Calculated properties

compound	case	theory	remark	Ru-C bond length in the transition state (breaking bond) [angstrom]	imaginary frequency of the transition state (magnitude, rigid slab) [cm^-1]	net Bader charge on the adsorbate in the activated complex [e]	zero-point vibrational energy correction to the forward reaction barrier [eV]
reaction Ru(C2H5)Cp(CO)2* → Ru(C2H5)(CO)2* + (Cp)* on Ru(0001) precovered with 3.8 NH per nm²	surface cell area 1.59 nm²	rev-vdW-DF2	DFT didn't follow the whole path	2.19	25	-1.15	-0.09
reaction Ru(Me-amd)2(CO)2* → Ru(Me-amd)2(CO)* + CO* on Al-terminated RuAl(100) precovered with 22.3 Ru per nm²	1.61 nm² cell, Me-amd: N,N'-dimethylacetamidinate	rev-vdW-DF2	the program warned about an electronic state; the search may have missed a lower arrangement of the layer	2.45	171	-1.07	0.00